Simulation summary

| Crystal | Space group | System | Theory | IP [eV] |
|---|---|---|---|---|
| Si<sub>2</sub>GeSn | Fmm2 | (110) slab, H-terminated 13.0 Å slab | HSE | 4.8 |